Simulation summary

When calcite-type scandium borate [R3̄c] is calculated with r2SCAN meta-GGA, the theoretical min. direct gap is 4.81 eV. We ran r2SCAN meta-GGA on Li₃PdH₃ [P4/nmm] and found that its plasma energy ħω_p (r2SCAN) is 2.62 eV, its r2SCAN resistivity of a square wire of width 8 nm at 300 K is 30.4 μΩ-cm, its phonon-limited resistivity at 77 K from the Ziman formula (r2SCAN) is 0.99 μΩ-cm, its temperature coefficient of resistivity (TCR) due to electron-phonon scattering at 300 K, calculated with r2SCAN is 0.59 % per K, its electron transport lifetime τtr at 300 K (Drude model, r2SCAN) is 47.0 fs and its electrical resistivity anisotropy ratio (max/min) is 869.41. We ran QSGW with the vertex on Al₅AsO₉ [Cmc2₁] and found that its QP energy gap at the vertex-corrected QSGW level is 8.39 eV and its Eg^dir (QSGW + vertex) is 8.50 eV. We ran r2SCAN, from the optical spectrum on SrCdC4 [Fmmm] and found that its plasma frequency of the conduction electrons is 3.96 eV. We ran PBE with independent particles and HSE06's gap, at 589 nm on K₂ICl₃ [R3̄m] (gap: HSE06, wavelength: 589, thickness: 500) and found that its refractive index at 589 nm is 1.72 and its birefringence at 589 nm is 0.492. We ran r2SCAN meta-GGA on Na2TeO4 [Pbam] and found that its ion-clamped dielectric constant is 3.04, its minimum optical phonon frequency at q = 0 is 82 cm-1, its maximum zone-center phonon frequency with LO-TO splitting is 811 cm-1, its frequency of the softest polar mode is 89 cm-1 and its static birefringence is 1.69. We ran DD-r2SCANH with spin-orbit coupling on half-Heusler ScPtSb and found that its theoretical band-gap energy is 0.89 eV. We ran r2SCAN meta-GGA on MgGeO3 [C2/m] and found that its magnetic moment per atom is 0.00 Bohr magnetons per atom. When GeSi₅P₄ [Imm2] is calculated with r2SCAN meta-GGA, the ΔHf is -0.07 eV/atom. We ran PBEsol, from the optical spectrum on Sr₂ThS₃ [P3̄m1] (wavelength: 633, thickness: 200) and found that its plasma frequency of the conduction electrons is 2.71 eV. When lanthanum fluoride [P6₃/mmc] is calculated with DFT (PBEsol), the ΔHf is -4.15 eV/atom. Experimentally, LaF3 (P-3c1) has a formation enthalpy of -1699 kJ/mol. When NaBa₂Mg₂Sb₂As [P6₃/mmc] is calculated with r2SCAN meta-GGA, the V/N is 31.8 Å³ per atom.